Computed values

r2SCAN predicts that Hf4Rh3Cu in I4/mmm, No. 139 has a Cu NQCC (absolute value) of 3.82 MHz and a highest nuclear quadrupole resonance frequency of copper of 1.91 MHz. r²SCAN+rVV10 gives wurtzite AlSb in P63mc, No. 186 a Sb NQCC (absolute value) of 19.3 MHz and a highest nuclear quadrupole resonance frequency of antimony of 5.78 MHz. r2SCAN gives Ba3Ga2TiO8 in P-3m1, No. 164 a Ti NQCC (absolute value) of 3.70 MHz and a highest nuclear quadrupole resonance frequency of titanium of 0.792 MHz. r2SCAN gives La2Ir4Sn3Ge in P-4m2 a Ge NQCC (absolute value) of 20.0 MHz and a highest nuclear quadrupole resonance frequency of germanium of 3.34 MHz. r2SCAN gives Rb2NiIO6 in C2/m, No. 12 a Ni NQCC (absolute value) of 26.2 MHz, a highest nuclear quadrupole resonance frequency of nickel of 13.3 MHz, an EFG tensor eigenvalue V_zz for I of -9.56 ×10²¹ V/m², an asymmetry parameter of the electric field gradient at I of 0.02, an I NQCC (absolute value) of 159 MHz and a highest nuclear quadrupole resonance frequency of iodine of 47.7 MHz. r²SCAN+rVV10 predicts that Pd2TiTe6 in C2/m, No. 12 has a Ti NQCC (absolute value) of 9.38 MHz and a highest nuclear quadrupole resonance frequency of titanium of 1.94 MHz. r2SCAN predicts that NaZnP in P4/nmm, No. 129 has a Zn NQCC (absolute value) of 2.04 MHz, a highest nuclear quadrupole resonance frequency of zinc of 0.612 MHz, an EFG tensor eigenvalue V_zz for P of 0.062 ×10²¹ V/m² and an asymmetry parameter of the electric field gradient at P of 0.00. r²SCAN+rVV10 predicts that K2Cu2MgCl6 in C2/m has a Cu NQCC (absolute value) of 64.1 MHz, a highest nuclear quadrupole resonance frequency of copper of 32.1 MHz, an EFG tensor eigenvalue V_zz for Mg of 0.51 ×10²¹ V/m², an asymmetry parameter of the electric field gradient at Mg of 0.38, a Mg NQCC (absolute value) of 2.43 MHz and a highest nuclear quadrupole resonance frequency of magnesium of 0.710 MHz. r2SCAN predicts that KLiMgS2 in C2/m has a Li NQCC (absolute value) of 0.026 MHz, a highest nuclear quadrupole resonance frequency of lithium of 0.013 MHz, an EFG tensor eigenvalue V_zz for Mg of 1.07 ×10²¹ V/m², an asymmetry parameter of the electric field gradient at Mg of 0.31, a Mg NQCC (absolute value) of 5.17 MHz and a highest nuclear quadrupole resonance frequency of magnesium of 1.52 MHz. r²SCAN+rVV10 gives Cs2CuI2Cl4 in I4/mmm, No. 139 a Cu NQCC (absolute value) of 5.63 MHz, a highest nuclear quadrupole resonance frequency of copper of 2.82 MHz, an EFG tensor eigenvalue V_zz for I of 137 ×10²¹ V/m², an asymmetry parameter of the electric field gradient at I of 0.00, an I NQCC (absolute value) of 2281 MHz and a highest nuclear quadrupole resonance frequency of iodine of 684 MHz. r²SCAN+U gives Ba2La2MnW2O12 in R-3m, No. 166 a La NQCC (absolute value) of 57.0 MHz, a highest nuclear quadrupole resonance frequency of lanthanum of 12.2 MHz, an EFG tensor eigenvalue V_zz for Mn of 2.98 ×10²¹ V/m², an asymmetry parameter of the electric field gradient at Mn of 0.01, a Mn NQCC (absolute value) of 23.8 MHz and a highest nuclear quadrupole resonance frequency of manganese of 7.13 MHz. r²SCAN+U gives Li4CoAlO6 in C2, No. 5 an Al NQCC (absolute value) of 1.17 MHz and a highest nuclear quadrupole resonance frequency of aluminum of 0.349 MHz. r2SCAN predicts that SrCaAuAl in Amm2, No. 38 has a Ca NQCC (absolute value) of 1.14 MHz, a highest nuclear quadrupole resonance frequency of calcium of 0.235 MHz, an EFG tensor eigenvalue V_zz for Al of 1.57 ×10²¹ V/m², an asymmetry parameter of the electric field gradient at Al of 0.61, an Al NQCC (absolute value) of 5.55 MHz and a highest nuclear quadrupole resonance frequency of aluminum of 1.57 MHz. r2SCAN predicts that Na2Cr2SbS6 in C2/m, No. 12 has a Cr NQCC (absolute value) of 3.17 MHz, a highest nuclear quadrupole resonance frequency of chromium of 1.61 MHz, an EFG tensor eigenvalue V_zz for Sb of -4.13 ×10²¹ V/m², an asymmetry parameter of the electric field gradient at Sb of 0.39, a Sb NQCC (absolute value) of 54.3 MHz and a highest nuclear quadrupole resonance frequency of antimony of 15.8 MHz. r2SCAN gives NaLiIrF6 in P-31c, No. 163 a Li NQCC (absolute value) of 0.010 MHz, a highest nuclear quadrupole resonance frequency of lithium of 0.005 MHz, an EFG tensor eigenvalue V_zz for F of 16.3 ×10²¹ V/m² and an asymmetry parameter of the electric field gradient at F of 0.28. r2SCAN gives CaPtZn in Cmcm, No. 63 a Zn NQCC (absolute value) of 26.7 MHz and a highest nuclear quadrupole resonance frequency of zinc of 7.90 MHz. r2SCAN gives Bi2ScO4Cl in P4/mmm a Sc NQCC (absolute value) of 0.385 MHz, a highest nuclear quadrupole resonance frequency of scandium of 0.082 MHz, an EFG tensor eigenvalue V_zz for O of -4.56 ×10²¹ V/m², an asymmetry parameter of the electric field gradient at O of 0.99, an O NQCC (absolute value) of 2.82 MHz and a highest nuclear quadrupole resonance frequency of oxygen of 0.748 MHz. r²SCAN+U gives LaCrO3 in Pnma, No. 62 a Cr NQCC (absolute value) of 0.693 MHz and a highest nuclear quadrupole resonance frequency of chromium of 0.349 MHz. r2SCAN gives TaVMo in P4/nmm, No. 129 a V NQCC (absolute value) of 1.62 MHz, a highest nuclear quadrupole resonance frequency of vanadium of 0.348 MHz, an EFG tensor eigenvalue V_zz for Mo of 1.56 ×10²¹ V/m², an asymmetry parameter of the electric field gradient at Mo of 0.00, a Mo NQCC (absolute value) of 0.828 MHz and a highest nuclear quadrupole resonance frequency of molybdenum of 0.248 MHz. r2SCAN gives MgPd7Sb2As2 in I4/mmm a Sb NQCC (absolute value) of 101 MHz, a highest nuclear quadrupole resonance frequency of antimony of 30.3 MHz, an EFG tensor eigenvalue V_zz for As of -8.57 ×10²¹ V/m², an asymmetry parameter of the electric field gradient at As of 0.00, an As NQCC (absolute value) of 64.5 MHz and a highest nuclear quadrupole resonance frequency of arsenic of 32.2 MHz. r²SCAN+rVV10 gives Ba(SCN)Cl·H2O in Pnma, No. 62 a Cl NQCC (absolute value) of 1.99 MHz and a highest nuclear quadrupole resonance frequency of chlorine of 0.996 MHz. r²SCAN+rVV10 gives BaCu2ZrSe4 in I222, No. 23 a Cu NQCC (absolute value) of 37.7 MHz, a highest nuclear quadrupole resonance frequency of copper of 18.9 MHz, an EFG tensor eigenvalue V_zz for Zr of -2.42 ×10²¹ V/m², an asymmetry parameter of the electric field gradient at Zr of 0.76, a Zr NQCC (absolute value) of 10.3 MHz and a highest nuclear quadrupole resonance frequency of zirconium of 2.84 MHz. r2SCAN predicts that TiRhPdIn in I-4m2 has an In NQCC (absolute value) of 5.54 MHz and a highest nuclear quadrupole resonance frequency of indium of 0.923 MHz. r²SCAN+rVV10 predicts that Rb2NaYbBr6 in Fm-3m, No. 225 has a Na NQCC (absolute value) of 0.039 MHz, a highest nuclear quadrupole resonance frequency of sodium of 0.019 MHz, an EFG tensor eigenvalue V_zz for Br of 8.77 ×10²¹ V/m², an asymmetry parameter of the electric field gradient at Br of 0.24, a Br NQCC (absolute value) of 65.5 MHz and a highest nuclear quadrupole resonance frequency of bromine of 33.0 MHz.